Computed values

Within LDA, Mo10B4AsP (space group I422) (+1% uniaxial strain along [100]) is found to have an electronic density of states near the Fermi level (within about 0.4 eV) of 0.676 states/eV per atom.
Within PBEsol, MnCoIn (space group I4mm, #107) (remark: doubtful) is found to have a magnetocrystalline anisotropy energy (positive for an easy axis) of 0.047 meV atom⁻¹ and an E_MCA/V (easy axis positive) of 0.523 MJ/m³.
Within PBEsol, Sr4MgZnSb4 (space group Cm) (+1.5% biaxial strain in the (001) plane, other dimensions held) is found to have a direction-averaged hole mass m_h (harmonic mean) of 0.413 m_e, an E_strained − E_unstrained of 4.051 meV atom⁻¹ and a mean in-plane normal stress in the tension-positive convention of 1.357 GPa.
Within r2SCAN, Mo2WPd3AlGe2 (space group Pm) is found to have a D_calc of 10.61 g/cm3, an average nearest-neighbor distance of 2.487 Å, a unit-cell edge length a of 6.385 Å, a b of 3.841 Å, a unit cell dimension c of 6.389 Å and a β (conventional cell) of 120.0 °.
MgTa5O12 (space group C2) was studied in HSE06, where its electronic density of states near the Fermi level (within about 0.4 eV) equals 0.134 states/eV per atom.
C₂N₂Te₃ (space group Pnma, #62) (external pressure of 2 GPa) was studied in rVV10 (remark: doubtful), where its direction-averaged hole mass m_h (harmonic mean) equals 1.053 m_e.
Within PBEsol, ordered Sc₀.₅Ga₀.₅N (space group P3m1, #156) (external pressure of 3 GPa) is found to have an electron band mass of 0.22 m_e.
Al₂BAs₃ (space group Imm2, #44) was studied in DD-r²SCANH, where its calculated bandgap equals 1.47 eV.
NaCuMnSe₂ (space group Cm, #8) (biaxially strained by -0.8% in the (001) plane) was studied in r2SCAN, where its electron band mass equals 0.21 m_e.
Within r²SCAN+rVV10, MgGeO₂ (space group Cm, #8) (remark: doubtful) is found to have an electron band mass of 0.60 m_e.
CsKI₂O₆ (space group Pm, #6) was studied in DD-RSH-CAM, where its calculated direct band gap equals 5.753 eV.
Mo₂Au (space group I4/mmm, #139) (external pressure of 20 GPa) was studied in LDA, where its V/N equals 14.5 Å³ per atom.